{"formula": "largely disordered Hf₃Pd deposited on amorphous Al₂O₃, with 7 O/nm² at the interface", "xc": "r²SCAN", "remark": "a learned potential made the glass; this method failed its lab check", "effective work function [eV]": 3.542}
{"formula": "V₃Co deposited on amorphous ZrO₂", "xc": "r²SCAN", "remark": "a learned potential made the glass; this method failed a lab check: effective work function on HfO₂", "effective work function [eV]": 3.963}